Calculated properties

| crystal | symmetry | case | theory | remark | E_form [eV] |
|---|---|---|---|---|---|
| Bi₂Sb₄Te₉ | P3m1, No. 156 | neutral point defect V(Sb) (site 4 of 4), 45-atom cell, from the pure elements | HSE06+D3(BJ) | doubtful: it includes the strain energy of another functional's geometry | 2.47 |